First-principles data

PBEsol gives the step along [001] on the (110) surface of RuAl (space group Pm-3m) (unreconstructed, one layer high, from the vicinal (320) surface with terraces 10.5 Å wide, second lowest-energy edge termination in PBEsol at midway chemical potentials, whose least coordinated atom is Ru with 8 neighbours, with 0.5 fewer Al atoms per period than the crystal and its terraces would have) (remark: the same calculation in r2SCAN+rVV10 missed its lab check; the unreconstructed terrace may be unstable against steps) a step formation energy per period at chemical potentials midway between the elemental limits of 1315 meV, a formation energy per unit length of step edge (chemical potentials centered between the pure-element bounds) of 441.7 meV/Å, a ruthenium-rich step-edge formation energy per repeat (μ_Ru at its pure-element value) of 1008 meV and an aluminum-rich step-edge formation energy per repeat (μ_Al at its pure-element value) of 1622 meV.

RPBE on rescaled PBEsol geometries predicts that the surface step with line direction [0001] on the (10$\bar{1}$0) plane of Ru (space group P6$_{3}$/mmc, hexagonal) (monolayer-high step on the unreconstructed (3$\bar{1}$$\bar{2}$0) vicinal surface, 6.7 Å wide terraces with closely spaced top two planes, edge termination second lowest in PBEsol energy, with 5-fold coordinated Ru as its least coordinated atom) (remark: the same calculation in r2SCAN+rVV10 missed its lab check) has a formation energy per step-edge period of 951 meV and a step formation energy β per unit length of 221.3 meV/Å.